Q: What does r²SCAN give for an O atom (bonded to 2 In and 1 Ga; 3.37 Å from the defect) at interstitial H (charge +1; as a hydroxyl; nearest metals In at 2.8 Å, In at 2.8 Å, Ga at 2.8 Å, In at 2.9 Å and Ga at 2.9 Å) in low-density amorphous InGaZnO4 (4.75 g/cm³) (remark: such values missed their lab check; a learned potential made the glass)?
A: The quadrupole coupling C_Q of ¹⁷O is 4.37 MHz and the field-gradient asymmetry η is 0.88.